{"compound": "W3GeSi5", "space_group": "I4mm", "system": "(110) surface, 9.1 Å film", "method": "r2SCAN+SOC", "remark": "doubtful: it includes the strain energy of another functional's geometry", "surface energy γ [J m-2]": 2.24}
{"compound": "Ba5SbP2", "space_group": "Fmmm", "system": "As substituting for P, 1 in 8", "method": "PBEsol", "D(E) averaged from about 0.4 eV below to about 0.4 eV above EF [states/eV per atom]": 0.610}
{"compound": "Co2Ge", "space_group": "Pnma", "method": "HISS", "D(E) averaged from about 0.4 eV below to about 0.4 eV above EF [states/eV per atom]": 0.288, "spin polarization near the Fermi level [%]": -22.81, "largest on-site spin moment [Bohr magnetons]": 1.700}
{"compound": "HfPd2P2", "space_group": "P-3m1, #164", "method": "optB88-vdW", "remark": "doubtful: it includes the strain energy of another functional's geometry", "enthalpy of formation [eV atom⁻¹]": -0.72}